DFT results

According to r2SCAN on r2SCAN+rVV10 geometries, 2H-WSe2 (P63/mmc) with As on 6.25% of the Se sites (2.0×10²¹ cm⁻³) (bulk layered crystal, periodic array of neutral dopants, at the undoped r2SCAN+rVV10 lattice) (remark: not checked against measurements) has a Δ(E_VBM − EF) on switching on spin-orbit coupling for the pristine host in the rigid-band approximation (RBA) at the same p-type carrier density of -0.028 eV.
At the PBEsol + Landauer transport level, Sn at the Σ7 (21-30)[0001] symmetric tilt grain boundary in hcp Ru (substitutional at Ru site, 1.64 solute atoms/nm²) (remark: the same calculation in r2SCAN missed its lab check on pure metals' clean boundaries; may not be converged) shows a segregation-induced change in GB specific resistance of 0.166 fΩ m², an areal resistance of 0.746 fΩ m², a mean electron reflection probability of 52.1 % and an area-normalised Landauer conductance, G/A of 0.6988 ×10¹⁵ S/m².
At the HSE06 level, chromium replacing silicon in α-quartz SiO2 (remark: less sure for a partly filled d or f shell; a charge may not be stable; the carriers may be the host's own; the host's gap may be too narrow; this method missed its lab check) shows a charge-state transition level (2+/+) referenced to the VBM of 0.00 eV and a charge-state transition level (2+/+) under the CBM of 7.82 eV.
At the HSE06 on r2SCAN geometries (VASP) level, interstitial Li at the (110) antiphase boundary in cubic GaAs (space group F-43m) (with an in-plane translation away from the ideal structure, q = +1) (remark: not checked against measurements) shows a defect–fault interaction energy at the energetically preferred fault site, negative if attractive of 0.045 eV and an E_seg at the most stable site near the fault, negative for binding of -0.013 eV.
According to rev-vdW-DF2, AlCpI2 adsorbed on Al/Ni-terminated NiAl(110) (remark: this method missed its lab check; some starts fell apart, so it may be short-lived) has an adsorbate binding energy (negative = attractive) of -1.92 eV and a formation energy referenced to solid Al and gas-phase CH4, HI and H2 of 1.96 eV.
According to RPBE//rev-vdW-DF2, Ni(PF3)4 adsorbed on Ni-terminated δ-Ni2Si(100) (axes b < a < c) (remark: the same calculation in rev-vdW-DF2 missed its lab check; some starts fell apart, so it may be short-lived) has an adsorbate binding energy (negative = attractive) of 0.53 eV and a formation energy referenced to solid Ni and gas-phase HF, PH3 and H2 of -4.98 eV.
According to LAK on r2SCAN geometries, an In atom (neighbours O at 2.08, 2.11, 2.14, 2.15 and 2.17 Å; nearest metal Zn at 2.84 Å; 5.93 Å from the defect) at an O vacancy holding one H (charge 0; as H on metal; the missing O was bonded to 2 In and 1 Ga; nearest metals Ga at 1.7 Å, In at 2.3 Å, In at 3.3 Å, Ga at 3.5 Å and Zn at 3.7 Å) in a-InGaZnO4 (cooling rate 270 K/ps) (remark: a learned potential made the glass; this form is never the stable one in HSE06) has a s-like net spin within the atom's PAW radius of 0.001 electrons, a np↑ − np↓ within the atomic PAW sphere of -0.002 electrons and a l = 2 spin population in the atom's PAW augmentation sphere of 0.000 electrons.
At the HSE06 ΔSCF on r2SCAN geometries level, a metal with a share of the trapped electrons at interstitial H (charge -1; with two electrons trapped on metals) in amorphous oxide of In and Zn in the atomic ratio 1:1 (remark: not checked against measurements; a learned potential made the glass; without the cell's charged background, about 0.2 eV higher per unit of positive charge; some sites may ionize in a larger cell; most sites include a lasting rearrangement of the glass; most sites are probably less stable than at charge +1) shows a Zn 2p BE shift vs. the defect-free film's Zn mean (average of 6 Zn sites) of -0.05 eV, a min. ΔBE(Zn 2p) (6 Zn sites, vs. mean Zn BE of the defect-free film) of -0.42 eV and a XPS binding-energy shift of Zn 2p from the zinc average in the defect-free film (highest value among 6 sites where the probed atom is Zn) of 0.19 eV.
According to harmonic transition-state theory on rev-vdW-DF2, CCHC* decomposition to CHC* and C* over Si/Ti-terminated TiSi2(131) (C54 phase, a < b < c) (remark: this method missed its lab check on barriers; the barrier may be too low, as DFT didn't follow the whole path) has a log10(kf/s⁻¹) at 200 °C of -1.9, a log10(kf/s⁻¹) at 300 °C of 0.9 and a log10(kf/s⁻¹) at 400 °C of 2.8.
At the r2SCAN + a Boltzmann size-effect model level, B20 RhSi (single-crystalline, (001) top surface, I ∥ [100], specularity parameter p = 0 at all surfaces) (remark: not checked against measurements; its bulk resistivity comes from a calculation that missed its lab check; leaves out conduction by topological surface states) shows an electrical resistivity as a 5 nm thin film at 295 K of 146 uOhm cm, an electrical resistivity as a 10 nm thin film at 295 K of 111 uOhm cm and an electrical resistivity as a 20 nm thin film at 295 K of 88.9 uOhm cm.
According to r2SCAN molecular dynamics, a lattice N atom given an initial recoil energy in Si3N4 (β-Si3N4 structure, PKA off the threefold axes with 3 Si neighbors, 182-atom supercell, 0 K, recoil toward one neighbor at ~3° to that bond axis, 3° from the direction to a bonded neighbor, 90° from the c axis, impact parameter 0.1 Å with the Si atom 1.7 Å ahead, single trajectory, PKA energy 46.9 eV) has a PE at 2.66 fs, referenced to the perfect lattice of 18.51 eV, a PE at 3.6 fs, referenced to the perfect lattice of 32.26 eV, a PE at 5.36 fs, referenced to the perfect lattice of 19.37 eV, a PE at 8.17 fs, referenced to the perfect lattice of 5.44 eV, a PE at 12.01 fs, referenced to the perfect lattice of 6.62 eV and a PE at 17.83 fs, referenced to the perfect lattice of 22.18 eV.
According to PBEsol ΔSCF on HSE06 geometries, a C atom (bonded to 3 Si at 1.80 Å; 0.0 Å from the defect's centre; 0.8 Å into the 4H-SiC from the interface at the C face (000-1) of 4H-SiC) at a C dangling bond (backed by three Si) (charge -1; 0.8 Å into the 4H-SiC from the interface at the C face (000-1) of 4H-SiC) in a stack of SiO2 on the polar faces of 4H-SiC (model 4) (remark: atoms' shifts narrowly missed their lab check; one small model of the interface) has a XPS binding-energy shift of C 1s from the same atom's defect-free value of -2.19 eV, an initial-state part of the defect-induced C 1s BE shift (same atom, with vs. without the defect) of -1.73 eV and a final-state contribution to the C 1s core-level shift relative to the same atom without the defect of -0.46 eV.